DFT results

| crystal | space group | method | result | experiment |
|---|---|---|---|---|
| Sc2O3 | R3m | PBEsol | lowest optical phonon frequency at Γ (imaginary shown as negative) 137.3 cm⁻¹; one-third of the trace of the high-frequency dielectric tensor 4.726; static refractive index n(0) averaged over directions 2.174; extraordinary minus ordinary refractive index -0.062 | Sc2O3 (Ia-3): electronic permittivity 3.96 (square of refractive index), refractive index 1.994 (at 589 nm) |
| MnReB8 | P2/m | PBEsol | lowest optical phonon frequency at Γ (imaginary shown as negative) 235.2 cm⁻¹ | - |